HgSnAsSb (I2₁2₁2₁, orthorhombic) by TM => average DOS within approximately ±0.2 eV of the Fermi level 0.069 states/eV per atom
MnIr₇ (Fm3̄m, cubic) by r²SCAN+rVV10 (remark: not the ground state) => average DOS within approximately ±0.2 eV of the Fermi level 0.994 states/eV per atom, near-E_F spin polarization 41.49 %, largest on-site spin moment 3.603 μ_B